MgCdZn2O4 (space group No. 139) by PBE (remark: doubtful: the cell and its end members may not have kept one structure) -> energy relative to the composition-weighted average of MgZnO2 and CdZnO2 in their P4/mmm forms 16.41 meV per atom